Simulation summary

C₁₈H₄Cl₄As₄S₄ [P1̄, No. 2], +3% uniaxial deformation along [001]
functional: rVV10
V/N: 15.9 Å³ per atom